At the r2SCAN level, Cu2BeSnTe4 (I-42m) shows a volume of 27.0 Å³ per atom.